amorphous InGaZnO4 of low density (4.75 g/cm³), O atom (bonded to 2 In and 2 Ga at 1.99 to 2.27 Å), defect-free, quenched sample 5 by HSE06 on r2SCAN geometries (remark: such values missed their lab check; a learned potential made the glass) => quadrupole coupling C_Q of ¹⁷O 2.45 MHz